Calculations on CaPd2GeP (space group Fmm2) with PBEsol yield a V/N of 17.4 Å^3/atom.
Calculations on HfTi3N (space group Amm2) with PBEsol yield a ΔH_f of -0.79 eV atom⁻¹.
Calculations on rhombohedral ordered Mg0.2Cd0.8Te (space group R3m) with HISS yield a calculated min. direct gap of 2.058 eV.
With r2SCAN+SOC, we obtain for the (1 0 0) surface of tetragonal MgY2S3 (space group I4/mmm) (7.6-Å-thick slab) an electron work function of 2.95 eV.
Calculations on the (001) surface of Zr5Se4 (space group I4/m) (3.6 Å film) with PBEsol yield a surface energy σ of 1.36 J/m^2.
With mBEEF, we obtain for the neutral W vacancy in tetragonal W2Al5 (space group P4/mbm) (supercell of 42 atoms, under tungsten-rich conditions) (remark: doubtful: it includes the strain energy of another functional's geometry) a formation enthalpy of 1.10 eV.
With r2SCAN, we obtain for the (11-20) surface of hexagonal Hf4BiAsP2 (space group P-6m2) (9.3-Å-thick slab) an electron work function of 4.02 eV.
Calculations on Mn replacing Ru (site 2 of 2) in 6H-BaRuO3 (1 in every 6 substituted) with r2SCAN+rVV10 (remark: doubtful: the cells may be in different spin or electronic states, so their differences needn't come from the stated change) yield a substitution energy E_sub of -3.71 eV.